Computed values

optB88-vdW on rev-vdW-DF2 geometries run on bare Ru(0001), ordered monolayer of the thiol C11H22S (R-SH → RS* + ½ H2, R = undec-10-enyl), 5.29 molecules per nm², 1 per cell (remark: this kind of calculation missed its lab check; such changes were mostly too negative; noisy by about 0.05 eV) finished: change in work function on coating = -2.01 eV